Simulation summary

With mBJ, we obtain for O₅PbTe₂ (space group P2₁/c) a hole mass (harmonic mean over directions) of 1.843 m_e. With GLLB-SC, we obtain for a sheet of gallium monoselenide (uniaxially strained by +0.5% along a shortest lattice vector) (remark: doubtful) a hole mass (harmonic mean over directions) of 2.715 m_e. Calculations on K4HF3 (space group P4/mmm) with PBEsol yield a hole mass (harmonic mean over directions) of 1.465 m_e, a shear modulus (Hill average) of 16.28 GPa, a Young's modulus (Hill average) of 40.80 GPa, an elastic constant C11 of 48.53 GPa and an elastic constant C12 of 22.98 GPa. Calculations on Ag₂BrCl₂Li (space group P3m1) ((0001)-plane biaxial strain: +1.5%) with PBE (remark: doubtful) yield a hole mass (harmonic mean over directions) of 0.899 m_e. With LDA, we obtain for Sn3GeO4 (space group Cm) (at 4 GPa) a hole mass (harmonic mean over directions) of 0.862 m_e. Calculations on Pb3STe2 (space group I4/mmm) with r2SCAN yield a hole mass (harmonic mean over directions) of 0.127 m_e. With r2SCAN+D3(BJ), we obtain for MgZn7O8 (space group Pm) (+0.8% uniaxial strain along [010]) a hole mass (harmonic mean over directions) of 0.669 m_e. Calculations on C₅Si₃Ti₂ (space group R3m) ((0001)-plane biaxial strain: +2.4%) with PBEsol yield a hole mass (harmonic mean over directions) of 2.187 m_e, an energy relative to the unstrained cell of 16.26 meV/atom and a mean in-plane stress, positive in tension of 9.292 GPa.